DFT results

Task: estimate the HSE06 ΔSCF result for an In atom (bonded to 5 O at 2.07 to 2.25 Å; 3.3 Å from the defect's centre; 0.6 Å into the amorphous InGaZn4O7 from the interface) at an O vacancy (charge 0; 2.0 Å into the amorphous InGaZn4O7 from the interface) in a stack of amorphous HfO₂/amorphous InGaZn₄O₇ heterostructure (remark: atoms' shifts narrowly missed their lab check; one small model of the interface; includes a wider rearrangement of the stack; atoms move off their sites).
Answer: core-level In 3d binding-energy shift (relative to the same atom without the defect) 0.35 eV

Task: estimate the r²SCAN ΔSCF result for an In atom (with a share of the trapped electrons; neighbours O at 2.22, 2.27, 2.29 and 2.58 Å; H at 2.02 Å; nearest metal Zn at 2.79 Å; 1.53 Å from the defect) at an O vacancy with one H 2.3 Å away (charge -1; as H on metal; the missing O was bonded to 1 In and 3 Zn; the metals nearest to the vacant site are In at 1.5 Å, Zn at 1.7 Å, Zn at 1.9 Å, Zn at 2.4 Å and Zn at 3.4 Å) in a-InZnO (In:Zn = 1:1) (remark: not checked against measurements; a learned potential made the glass; it may ionize in a larger cell; metals trap two of the electrons, and in HSE06 such forms are almost never as stable as charge +1; without the cell's charged background, about 0.2 eV higher per unit of positive charge).
Answer: core-level In 3d binding-energy shift (relative to its element's mean in the defect-free film) 0.03 eV

Task: estimate the r²SCAN ΔSCF result for an In atom (with a share of the trapped electrons; neighbours O at 2.15, 2.19, 2.24 and 2.24 Å; nearest metal Ga at 2.66 Å; 4.97 Å from the defect) at interstitial H (charge -1; as a hydroxyl; nearest metals Zn at 2.4 Å, Ga at 2.4 Å, In at 2.6 Å, In at 2.8 Å and Zn at 3.0 Å) in amorphous InGaZnO_x (In/Ga/Zn molar ratio 2/1/3) (remark: not checked against measurements; a learned potential made the glass; metals trap two of the electrons, and in HSE06 such forms are almost never as stable as charge +1; without the cell's charged background, about 0.2 eV higher per unit of positive charge).
Answer: core-level In 3d binding-energy shift (relative to its element's mean in the defect-free film) -0.30 eV

Q: What does LAK ΔSCF on r²SCAN geometries give for an In atom (with a share of the trapped electrons; neighbours O at 2.14, 2.21, 2.22 and 2.36 Å; H at 1.96 Å; nearest metal Zn at 2.80 Å; 1.93 Å from the defect) at an O vacancy with one H 2.2 Å away (charge -1; as H on metal; the missing O was bonded to 2 In and 1 Ga; the metals nearest to the vacant site are In at 1.4 Å, In at 1.9 Å, Ga at 2.9 Å, Zn at 3.0 Å and Ga at 3.1 Å) in low-density a-InGaZnO₄ model with ρ = 5.53 g·cm⁻³ (remark: not checked against measurements; a learned potential made the glass; it may ionize in a larger cell; metals trap two of the electrons, and in HSE06 such forms are almost never as stable as charge +1; without the cell's charged background, about 0.2 eV higher per unit of positive charge)?
A: The core-level In 3d binding-energy shift (relative to its element's mean in the defect-free film) is -0.50 eV.

Q: What does HSE06 ΔSCF on r²SCAN geometries give for the (Cl_Te + In_Cd) complex in zinc-blende CdTe (charge 0, atom: In with 3 Te at 3.10 Å and 1 Cl at 3.31 Å, part of the defect) (remark: such values missed their lab check, which had only other elements)?
A: The core-level In 3d binding-energy shift (relative to In on Cd's site at charge +1) is -1.33 eV.

Task: estimate the r²SCAN ΔSCF result for an In atom (neighbours O at 2.05, 2.07, 2.09 and 2.11 Å; nearest metal Zn at 2.83 Å; 2.69 Å from the defect) at interstitial H (charge +1; as a hydroxyl; nearest metals Ga at 2.3 Å, In at 2.6 Å, In at 2.7 Å, In at 2.9 Å and In at 2.9 Å) in amorphous InGaZnO_x (In/Ga/Zn molar ratio 2/3/1) (remark: not checked against measurements; a learned potential made the glass; without the cell's charged background, about 0.2 eV higher per unit of positive charge).
Answer: core-level In 3d binding-energy shift (relative to its element's mean in the defect-free film) 0.06 eV

Task: estimate the HSE06 ΔSCF on r²SCAN geometries result for an In atom (with a share of the trapped electrons; neighbours O at 2.08, 2.13 and 2.18 Å; nearest metal In at 2.95 Å; 4.0 Å from the defect) at an O vacancy holding one H (charge -1; as H on metal; the missing O was bonded to 2 In, 1 Ga and 1 Zn; nearest metals Ga at 1.9 Å, Zn at 2.1 Å, In at 2.2 Å, In at 2.4 Å and In at 3.6 Å) in amorphous InGaZnO_x (In/Ga/Zn molar ratio 3/2/1) (remark: not checked against measurements; a learned potential made the glass; it may ionize in a larger cell; metals trap two of the electrons, and in HSE06 such forms are almost never as stable as charge +1; without the cell's charged background, about 0.2 eV higher per unit of positive charge).
Answer: core-level In 3d binding-energy shift (relative to its element's mean in the defect-free film) -0.92 eV

Task: estimate the LAK ΔSCF on r²SCAN geometries result for an In atom (neighbours O at 2.08, 2.08, 2.09 and 2.41 Å; H at 1.71 Å; nearest metal Zn at 2.84 Å; 1.71 Å from the defect) at an O vacancy with one H 3.3 Å away (charge -1; as H on metal; the missing O was bonded to 2 In and 2 Zn; the metals nearest to the vacant site are In at 1.6 Å, Zn at 1.8 Å, Zn at 2.0 Å, Zn at 2.3 Å and Zn at 3.6 Å) in amorphous InGaZnO_x (In/Ga/Zn molar ratio 5/1/6) (remark: not checked against measurements; a learned potential made the glass; it may ionize in a larger cell; metals trap two of the electrons, and in HSE06 such forms are almost never as stable as charge +1; without the cell's charged background, about 0.2 eV higher per unit of positive charge).
Answer: core-level In 3d binding-energy shift (relative to its element's mean in the defect-free film) -0.53 eV

Task: estimate the LAK ΔSCF on r²SCAN geometries result for an In atom (with a share of the trapped electrons; neighbours O at 2.07, 2.14, 2.15 and 2.15 Å; nearest metal In at 2.95 Å; 4.33 Å from the defect) at interstitial H (charge -1; as a hydroxyl; nearest metals In at 2.4 Å, In at 2.5 Å, In at 2.7 Å, In at 2.9 Å and Ga at 3.2 Å) in amorphous InGaZnO_x (In/Ga/Zn molar ratio 10/1/1) (remark: not checked against measurements; a learned potential made the glass; it may ionize in a larger cell; metals trap two of the electrons, and in HSE06 such forms are almost never as stable as charge +1; includes a lasting rearrangement of the glass; without the cell's charged background, about 0.2 eV higher per unit of positive charge).
Answer: core-level In 3d binding-energy shift (relative to its element's mean in the defect-free film) -0.05 eV

Task: estimate the r²SCAN ΔSCF result for an In atom (with a share of the trapped electrons; neighbours O at 2.16, 2.18, 2.21, 2.32 and 2.43 Å; nearest metal In at 2.83 Å; 2.75 Å from the defect) at interstitial H (charge -1; as a hydroxyl; nearest metals In at 2.5 Å, In at 2.6 Å, In at 2.8 Å, In at 2.8 Å and In at 3.0 Å) in amorphous-phase In₂O₃ (remark: not checked against measurements; a learned potential made the glass; it may ionize in a larger cell; metals trap two of the electrons, and in HSE06 such forms are almost never as stable as charge +1; includes a lasting rearrangement of the glass; without the cell's charged background, about 0.2 eV higher per unit of positive charge).
Answer: core-level In 3d binding-energy shift (relative to its element's mean in the defect-free film) -0.08 eV

Q: What does r²SCAN ΔSCF give for an In atom (neighbours O at 2.14, 2.14, 2.14, 2.26, 2.33 and 2.45 Å; nearest metal Zn at 3.06 Å; 2.08 Å from the defect) at an O vacancy (charge +2; the missing O was bonded to 2 In and 2 Zn; nearest metals In at 2.1 Å, Zn at 2.4 Å, In at 2.5 Å, Zn at 2.7 Å and Zn at 2.9 Å) in amorphous InGaZnO_x (In/Ga/Zn molar ratio 5/1/3) (remark: not checked against measurements; a learned potential made the glass; includes a lasting rearrangement of the glass; without the cell's charged background, about 0.2 eV higher per unit of positive charge)?
A: The core-level In 3d binding-energy shift (relative to its element's mean in the defect-free film) is 0.27 eV.

Q: What does r²SCAN ΔSCF give for an In atom (with a share of the trapped electrons; neighbours O at 2.24, 2.25, 2.27 and 2.28 Å; nearest metal In at 2.95 Å; 5.06 Å from the defect) at interstitial H (charge -1; as a hydroxyl; nearest metals Ga at 2.4 Å, Ga at 2.7 Å, In at 2.7 Å, Ga at 2.8 Å and In at 3.2 Å) in amorphous In-Ga oxide (In:Ga = 1:5) (remark: not checked against measurements; a learned potential made the glass; it may ionize in a larger cell; metals trap two of the electrons, and in HSE06 such forms are almost never as stable as charge +1; without the cell's charged background, about 0.2 eV higher per unit of positive charge)?
A: The core-level In 3d binding-energy shift (relative to its element's mean in the defect-free film) is -0.90 eV.

Q: What does LAK ΔSCF on r²SCAN geometries give for an In atom (with a share of the trapped electrons; neighbours O at 2.15, 2.16 and 2.35 Å; nearest metal Ga at 2.74 Å; 1.79 Å from the defect) at an O vacancy (charge 0; the missing O was bonded to 1 In and 2 Ga; nearest metals Ga at 1.8 Å, In at 1.8 Å, Ga at 2.8 Å, Ga at 3.3 Å and Zn at 3.3 Å) in amorphous InGaZnO_x (In/Ga/Zn molar ratio 1/3/2) (remark: not checked against measurements; a learned potential made the glass)?
A: The core-level In 3d binding-energy shift (relative to its element's mean in the defect-free film) is -0.26 eV.

Task: estimate the r²SCAN ΔSCF result for an In atom (with a share of the trapped electrons; neighbours O at 2.17, 2.17, 2.25 and 2.33 Å; nearest metal In at 2.91 Å; 2.66 Å from the defect) at an O vacancy holding one H (charge -1; as H on metal; the missing O was bonded to 3 In and 1 Ga; nearest metals In at 1.9 Å, In at 2.0 Å, Ga at 2.1 Å, In at 2.7 Å and Ga at 3.7 Å) in amorphous In-Ga oxide (In:Ga = 3:1) (remark: not checked against measurements; a learned potential made the glass; it may ionize in a larger cell; metals trap two of the electrons, and in HSE06 such forms are almost never as stable as charge +1; without the cell's charged background, about 0.2 eV higher per unit of positive charge).
Answer: core-level In 3d binding-energy shift (relative to its element's mean in the defect-free film) -0.33 eV

Q: What does HSE06 ΔSCF on r²SCAN geometries give for an In atom (neighbours O at 2.11, 2.15, 2.15 and 2.27 Å; H at 1.83 Å; nearest metal Zn at 3.12 Å; 1.83 Å from the defect) at an O vacancy holding one H (charge +1; as H on metal; the missing O was bonded to 3 In; nearest metals In at 2.0 Å, In at 2.3 Å, In at 2.3 Å, Zn at 3.0 Å and In at 3.4 Å) in amorphous In-Zn oxide (In:Zn = 5:1) (remark: not checked against measurements; a learned potential made the glass; without the cell's charged background, about 0.2 eV higher per unit of positive charge)?
A: The core-level In 3d binding-energy shift (relative to its element's mean in the defect-free film) is 0.37 eV.

Task: estimate the PBEsol ΔSCF on HSE06 geometries result for an In atom (bonded to 4 O at 2.12 to 2.16 Å and 1 S at 2.55 Å; bonded to the added S; 0.7 Å into the amorphous Al2O3 from the interface) at an O vacancy with added S (charge 0; 1.6 Å into the amorphous InGaZnO4 from the interface) in a stack of amorphous Al₂O₃/amorphous InGaZnO₄ heterostructure (remark: atoms' shifts narrowly missed their lab check; one small model of the interface).
Answer: core-level In 3d binding-energy shift (relative to the same atom without the defect) 0.01 eV, initial-state part of the In 3d shift (relative to the same atom without the defect) 0.17 eV and final-state (screening) part of the In 3d shift (relative to the same atom without the defect) -0.16 eV

Task: estimate the PBEsol ΔSCF on HSE06 geometries result for an In atom (bonded to 6 O at 2.09 to 2.38 Å; 2.3 Å from the defect's centre; 2.8 Å into the amorphous InGa3Zn2O8 from the interface) at interstitial H (charge +1; 0.9 Å into the amorphous InGa3Zn2O8 from the interface) in a stack of amorphous HfO₂/amorphous InGa₃Zn₂O₈ heterostructure (remark: atoms' shifts narrowly missed their lab check; one small model of the interface).
Answer: core-level In 3d binding-energy shift (relative to the same atom without the defect) 0.41 eV, initial-state part of the In 3d shift (relative to the same atom without the defect) 0.42 eV and final-state (screening) part of the In 3d shift (relative to the same atom without the defect) -0.01 eV

Q: What does r²SCAN ΔSCF give for the (C_O + In_Hf) complex in baddeleyite-type HfO₂ (charge +3, on the O site with 3 Hf at 2.04 to 2.14 Å, atom: In with 4 O at 2.03 to 2.36 Å and 1 C at 2.15 Å, part of the defect) (remark: such values missed their lab check, which had only other elements)?
A: The core-level In 3d binding-energy shift (relative to In on Hf's site at charge -1) is 0.94 eV, the initial-state part of the In 3d shift (relative to In on Hf's site at charge -1) is 1.24 eV and the final-state (screening) part of the In 3d shift (relative to In on Hf's site at charge -1) is -0.30 eV.

Task: estimate the LAK ΔSCF on r²SCAN geometries result for an In atom (with a share of the trapped electrons; neighbours O at 2.07, 2.19, 2.39, 2.43 and 2.49 Å; nearest metal Ga at 2.71 Å; 2.65 Å from the defect) at interstitial H (charge -1; as a hydroxyl; nearest metals Ga at 2.3 Å, Ga at 2.4 Å, In at 2.6 Å, In at 2.8 Å and Ga at 3.0 Å) in a-InGaO (In:Ga = 2:1) (remark: not checked against measurements; a learned potential made the glass; it may ionize in a larger cell; metals trap two of the electrons, and in HSE06 such forms are almost never as stable as charge +1; includes a lasting rearrangement of the glass; without the cell's charged background, about 0.2 eV higher per unit of positive charge).
Answer: core-level In 3d binding-energy shift (relative to its element's mean in the defect-free film) -0.58 eV

Q: What does HSE06 ΔSCF on r²SCAN geometries give for an In atom (neighbours O at 2.08, 2.10, 2.14, 2.17 and 2.34 Å; nearest metal Ga at 2.98 Å; 2.14 Å from the defect) at an O vacancy (charge +2; the missing O was bonded to 2 In and 1 Ga; nearest metals Ga at 2.0 Å, In at 2.1 Å, In at 2.5 Å, In at 3.0 Å and In at 3.2 Å) in amorphous In-Ga oxide (In:Ga = 1:2) (remark: not checked against measurements; a learned potential made the glass; without the cell's charged background, about 0.2 eV higher per unit of positive charge)?
A: The core-level In 3d binding-energy shift (relative to its element's mean in the defect-free film) is 0.67 eV.

Q: What does PBEsol ΔSCF on HSE06 geometries give for an In atom (bonded to 6 O at 2.11 to 2.32 Å; 4.3 Å from the defect's centre; 2.1 Å into the amorphous In2O3 from the interface) at an In vacancy with added 3 H (charge +6; 3.0 Å into the amorphous In2O3 from the interface) in a stack of amorphous HfO₂/amorphous In₂O₃ heterostructure (remark: atoms' shifts narrowly missed their lab check; one small model of the interface; includes a wider rearrangement of the stack; an unsure alignment)?
A: The core-level In 3d binding-energy shift (relative to the same atom without the defect) is 0.92 eV, the initial-state part of the In 3d shift (relative to the same atom without the defect) is 0.91 eV and the final-state (screening) part of the In 3d shift (relative to the same atom without the defect) is 0.01 eV.

Q: What does HSE06 ΔSCF on r²SCAN geometries give for the nearest metal to an H on metal at an O vacancy holding two H (charge 0) in amorphous InGaZnO_x (In/Ga/Zn molar ratio 3/1/2) (remark: not checked against measurements; a learned potential made the glass; some sites include a lasting rearrangement of the glass)?
A: The core-level In 3d binding-energy shift (relative to its element's mean in the defect-free film, mean over 8 sites where that is In) is 0.13 eV, the core-level In 3d binding-energy shift (relative to its element's mean in the defect-free film, lowest of 8 sites where that is In) is -0.20 eV, the core-level In 3d binding-energy shift (relative to its element's mean in the defect-free film, highest of 8 sites where that is In) is 0.44 eV, the scatter (1σ) of the core-level In 3d binding-energy shift (over 8 sites where that is In) is 0.19 eV, the core-level In 3d binding-energy shift (relative to its element's mean in the defect-free film, mean over the 3 sites where it's bonded to 4 O and 1 H) is 0.14 eV and the core-level In 3d binding-energy shift (relative to its element's mean in the defect-free film, mean over the 3 sites where it's bonded to 5 O and 1 H) is 0.15 eV.

Q: What does HSE06 ΔSCF on r²SCAN geometries give for an In atom (with a share of the trapped electrons; neighbours O at 2.15, 2.15, 2.22 and 2.31 Å; H at 2.37 Å; nearest metal Ga at 2.74 Å; 2.03 Å from the defect) at an O vacancy holding one H (charge -1; as H on metal; the missing O was bonded to 1 In, 1 Ga and 2 Zn; nearest metals In at 2.0 Å, Zn at 2.0 Å, Zn at 2.1 Å, Ga at 2.2 Å and Zn at 3.4 Å) in amorphous In-Ga-Zn oxide (In:Ga:Zn = 1:1:2) (remark: not checked against measurements; a learned potential made the glass; metals trap two of the electrons, and in HSE06 such forms are almost never as stable as charge +1; without the cell's charged background, about 0.2 eV higher per unit of positive charge)?
A: The core-level In 3d binding-energy shift (relative to its element's mean in the defect-free film) is -0.29 eV.

Task: estimate the HSE06 ΔSCF on r²SCAN geometries result for an In atom (neighbours O at 2.07, 2.07, 2.08, 2.13 and 2.23 Å; nearest metal Zn at 3.25 Å; 2.8 Å from the defect) at interstitial H (charge +1; as a hydroxyl; nearest metals Zn at 2.3 Å, In at 2.6 Å, In at 2.7 Å, In at 2.8 Å and In at 3.0 Å) in amorphous In-Zn oxide (In:Zn = 2:1) (remark: not checked against measurements; a learned potential made the glass; without the cell's charged background, about 0.2 eV higher per unit of positive charge).
Answer: core-level In 3d binding-energy shift (relative to its element's mean in the defect-free film) -0.07 eV

Q: What does r²SCAN ΔSCF on HSE06 geometries give for an In atom (bonded to 5 O at 2.10 to 2.39 Å; 2.5 Å from the defect's centre; 1.1 Å into the bixbyite In2O3 from the interface) at an O vacancy (charge +2; 0.1 Å into the amorphous Al2O3 from the interface) in a stack of amorphous Al₂O₃ on cubic bixbyite In₂O₃(001) (remark: atoms' shifts narrowly missed their lab check; one small model of the interface; includes a wider rearrangement of the stack; a final state kept from drawing electrons into an empty level)?
A: The core-level In 3d binding-energy shift (relative to the same atom without the defect) is 1.27 eV.

Task: estimate the LAK ΔSCF on r²SCAN geometries result for an In atom (with a share of the trapped electrons; neighbours O at 2.15, 2.18, 2.24, 2.27 and 2.30 Å; nearest metal In at 2.86 Å; 3.89 Å from the defect) at interstitial H (charge -1; as a hydroxyl; nearest metals Zn at 2.4 Å, In at 2.6 Å, In at 2.7 Å, In at 3.0 Å and In at 3.3 Å) in amorphous InGaZnO_x (In/Ga/Zn molar ratio 4/1/1) (remark: not checked against measurements; a learned potential made the glass; metals trap two of the electrons, and in HSE06 such forms are almost never as stable as charge +1; includes a lasting rearrangement of the glass; without the cell's charged background, about 0.2 eV higher per unit of positive charge).
Answer: core-level In 3d binding-energy shift (relative to its element's mean in the defect-free film) -0.36 eV

Task: estimate the HSE06 ΔSCF on r²SCAN geometries result for an In atom (neighbours O at 2.02, 2.14, 2.16, 2.21 and 2.25 Å; nearest metal Ga at 3.27 Å) in amorphous In-Ga-Zn oxide (In:Ga:Zn = 1:2:1) (defect-free, quenched sample 6) (remark: not checked against measurements; a learned potential made the glass).
Answer: core-level In 3d binding-energy shift (relative to its element's mean in the defect-free film) 0.02 eV

Task: estimate the HSE06 ΔSCF on r²SCAN geometries result for an In atom (with a share of the trapped electrons; neighbours O at 2.06, 2.16 and 2.19 Å; nearest metal Ga at 2.66 Å; 1.88 Å from the defect) at an O vacancy holding one H (charge -1; as H on metal; the missing O was bonded to 1 In, 1 Ga and 1 Zn; nearest metals Ga at 1.5 Å, In at 1.9 Å, Zn at 2.4 Å, Ga at 3.4 Å and Ga at 3.6 Å) in amorphous InGaZnO_x (In/Ga/Zn molar ratio 2/1/1) (remark: not checked against measurements; a learned potential made the glass; it may ionize in a larger cell; metals trap two of the electrons, and in HSE06 such forms are almost never as stable as charge +1; without the cell's charged background, about 0.2 eV higher per unit of positive charge).
Answer: core-level In 3d binding-energy shift (relative to its element's mean in the defect-free film) -0.56 eV

Q: What does r²SCAN ΔSCF give for the (In_Ga + Liᵢ) complex in hexagonal GaN (charge +1, atom: In with 4 N at 2.10 to 2.12 Å, part of the defect) (remark: such values missed their lab check, which had only other elements)?
A: The core-level In 3d binding-energy shift (relative to In on Ga's site at charge 0) is 0.41 eV, the initial-state part of the In 3d shift (relative to In on Ga's site at charge 0) is 0.39 eV and the final-state (screening) part of the In 3d shift (relative to In on Ga's site at charge 0) is 0.02 eV.

Q: What does LAK ΔSCF on r²SCAN geometries give for an In atom (neighbours O at 2.03, 2.04, 2.06 and 2.11 Å; nearest metal In at 3.24 Å; 2.44 Å from the defect) at an O vacancy (charge +2; the missing O was bonded to 1 In and 2 Ga; nearest metals In at 2.4 Å, Ga at 2.9 Å, In at 3.3 Å, Ga at 3.4 Å and Ga at 3.5 Å) in a-InGaO (In:Ga = 1:1) (remark: not checked against measurements; a learned potential made the glass; includes a lasting rearrangement of the glass; without the cell's charged background, about 0.2 eV higher per unit of positive charge)?
A: The core-level In 3d binding-energy shift (relative to its element's mean in the defect-free film) is 0.25 eV.

Task: estimate the LAK ΔSCF on r²SCAN geometries result for an In atom (with a share of the trapped electrons; neighbours O at 2.14, 2.20, 2.22, 2.30 and 2.53 Å; nearest metal In at 2.93 Å; 2.17 Å from the defect) at an O vacancy holding one H (charge -1; as H on metal; the missing O was bonded to 2 In and 2 Zn; nearest metals In at 1.9 Å, Zn at 2.1 Å, Zn at 2.1 Å, In at 2.2 Å and Zn at 3.5 Å) in amorphous In-Zn oxide (In:Zn = 1:2) (remark: not checked against measurements; a learned potential made the glass; it may ionize in a larger cell; metals trap two of the electrons, and in HSE06 such forms are almost never as stable as charge +1; without the cell's charged background, about 0.2 eV higher per unit of positive charge).
Answer: core-level In 3d binding-energy shift (relative to its element's mean in the defect-free film) -0.82 eV

Task: estimate the r²SCAN ΔSCF result for an In atom (neighbours O at 2.04, 2.10, 2.11, 2.12 and 2.22 Å; nearest metal Ga at 3.09 Å) in amorphous In-Ga-Zn oxide (In:Ga:Zn = 1:4:1) (defect-free, quenched sample 3) (remark: not checked against measurements; a learned potential made the glass).
Answer: core-level In 3d binding-energy shift (relative to its element's mean in the defect-free film) -0.03 eV